As$_{15}$Te$_{85}$ glass (at.%) was studied in a learned potential, where its density (d) equals 5.740 g/cm3, its number density of atoms equals 28.88 atoms/nm³ and its average coordination number equals 2.587.
amorphous As7Se60S33 was studied in r2SCAN with HSE06's shift (remark: a learned potential made the glass), where its n (λ = 1550 nm) equals 2.428.
amorphous Si71N23H6 at 2.285 g/cm³ was studied in r2SCAN with HSE06's shift (remark: a learned potential made the glass; this method failed a lab check: refractive index), where its n (λ = 633 nm) equals 3.469.
Within r2SCAN+rVV10, C$_{62}$Si$_{38}$ glass (density 2.567 g/cm³) (remark: a learned potential made the glass) is found to have a Young's modulus (Y) of 232 GPa, an average coordination number of 3.71, an average nearest-neighbor bond length of 1.840 Å, a formation energy E$_f$ of 0.400 eV per atom and a p of -4.8 GPa.